{"formula": "L12 Pd3Fe", "xc": "LAK", "volume [Å³/atom]": 15}